{"formula": "CoBi2O6", "sg": "P-31m", "xc": "DFT (PBEsol)", "remark": "doubtful", "elastic constant C44 [GPa]": 87.39, "Poisson's ratio (Hill average)": 0.305, "longitudinal speed of sound in a polycrystal [km/s]": 4.878, "transverse speed of sound in a polycrystal [km/s]": 2.585, "elastic Debye temperature [K]": 374.4}
{"formula": "cubic lead hafnium oxide", "xc": "WC", "mean electron mass [m_e]": 0.27}
{"formula": "ZrTiAg8", "sg": "C2/m", "xc": "DFT (PBEsol)", "lattice constant a [Å]": 5.052, "lattice constant b [Å]": 14.31, "lattice constant c [Å]": 5.048, "density [g/cm³]": 9.799, "mean distance to the nearest neighbour [Å]": 2.831, "β of the conventional cell [°]": 111.5}
{"formula": "Pb4Cd4Se2Te3S3", "sg": "Pm", "xc": "HSE06 hybrid DFT", "remark": "doubtful: the cells may differ in a second way, such as a distortion that only some of them made, so their differences needn't come from the stated change", "calculated smallest direct gap [eV]": 1.306}
{"formula": "MoGa", "sg": "Pm-3m", "xc": "r2SCAN meta-GGA", "calculated band gap [eV]": 0.0}
{"formula": "C11b Cr2Al", "sg": "I4/mmm", "case": "+2% uniaxial strain along [100]", "xc": "r2SCAN meta-GGA", "density of states within about 0.2 eV of the Fermi level [states/eV per atom]": 0.790, "mean Fermi velocity [10⁵ m/s]": 2.959, "energy relative to the unstrained cell [meV/atom]": 4.528, "uniaxial stress, positive in tension [GPa]": 5.729}
{"formula": "FeIr3", "sg": "I4/mmm", "xc": "r2SCAN meta-GGA", "elastic constant C12 [GPa]": 247.6, "elastic constant C13 [GPa]": 224.3, "elastic constant C33 [GPa]": 491.8, "elastic constant C44 [GPa]": 211.2, "largest spin moment on one atom [μB]": 3.222, "Poisson's ratio (Hill average)": 0.272}
{"formula": "Ta3WTi2C6", "sg": "P-3m1", "xc": "PET-OMAD-S (machine-learned potential)", "volume [Å³/atom]": 10}
{"formula": "TiWS3Se", "sg": "R3m", "xc": "SCAN+rVV10", "density of states within about 0.2 eV of the Fermi level [states/eV per atom]": 0.342}
{"formula": "trilithium nitride", "sg": "P6/mmm", "case": "+2% biaxial strain in the (0001) plane, other dimensions held", "xc": "r2SCAN+D4", "lowest optical phonon at the zone centre (negative if imaginary) [cm⁻¹]": 60.43, "mean electronic relative permittivity": 5.124, "long-wavelength refractive index (mean over directions)": 2.264, "lab value": "unstrained Li3N (P6/mmm): refractive index = 2.12 (at 589 nm)"}
{"formula": "ZrCrSe4", "sg": "P2/m", "xc": "HSE06 hybrid DFT", "calculated band gap [eV]": 0.0}
{"formula": "FeAlSn", "sg": "I4mm", "xc": "DFT-LDA", "net moment [μB/atom]": 0.3}